When the (001) surface of K2Na2ThO4 [C2/m] (21.3 Å film) is calculated with MACE-MPA-0 (machine-learned potential), the surface energy per unit area is 0.21 J m⁻². When a (112̄0)-oriented ordered ZnS₀.₂Se₀.₆Te₀.₂ surface [No. 160] (t_film = 8.0 Å) is calculated with r2SCAN+rVV10+SOC (remark: doubtful: it includes the strain energy of another functional's geometry), the surface energy per unit area is 0.47 J m⁻². When a (100)-oriented Cs₂TiBr₅I surface [No. 107] (t_film = 3.8 Å) is calculated with PET-MAD-S 1.6 (machine-learned potential), the surface energy per unit area is 0.12 J m⁻². When a (010)-oriented RbSbF₃Br surface [No. 2] (t_film = 20.4 Å) is calculated with r²SCAN, the surface energy per unit area is 0.15 J m⁻². We ran WC on a (001)-oriented Zr₂RhAu₆ surface [No. 12] (t_film = 12.5 Å) (remark: doubtful: it includes the strain energy of another functional's geometry) and found that its surface energy per unit area is 1.73 J m⁻². We ran HSE06 on a (0001)-oriented CrPt₃ surface [No. 194] (t_film = 11.2 Å) (remark: doubtful: it includes the strain energy of another functional's geometry) and found that its surface energy per unit area is 1.63 J m⁻². When a (112̄0)-oriented TlCdSbBr₆ surface [No. 149] (t_film = 10.7 Å) is calculated with rev-vdW-DF2 (remark: doubtful: it includes the strain energy of another functional's geometry), the surface energy per unit area is 0.23 J m⁻². When the (010) surface of La2ScInO6 [P21/c] (11.3 Å film) is calculated with r2SCAN+D3(BJ)-ATM, the surface energy per unit area is 1.42 J m⁻². When a (100)-oriented Pt₃Ni surface [No. 139] (t_film = 3.8 Å) is calculated with PBEsol, the surface energy per unit area is 2.30 J m⁻². When a (112̄0)-oriented Ta₂WN₃ surface [No. 187] (t_film = 7.3 Å) is calculated with HSE06 (remark: doubtful: it includes the strain energy of another functional's geometry), the surface energy per unit area is 2.74 J m⁻². When a (001)-oriented BaCa₂Sn surface [No. 63] (t_film = 4.5 Å) is calculated with PBEsol, the surface energy per unit area is 0.59 J m⁻². When the (0001) surface of Mg2PtSn [P63/mmc] (8.4 Å film) is calculated with PET-MAD-S 1.6 (machine-learned potential), the surface energy per unit area is 1.08 J m⁻².